At the r2SCAN meta-GGA level, RbK2PrV2O8 [P-3m1] shows an electron band mass of 1.60 m₀.
According to r2SCAN meta-GGA, Nb2VRu9 [P4/mmm, tetragonal] has a Vzz(Nb) of -0.36 ×10²¹ V/m², an asymmetry parameter of the electric field gradient at Nb of 0.00, a magnitude of e²qQ/h at the Nb site of 2.77 MHz and a highest-frequency Nb NQR line of 0.462 MHz.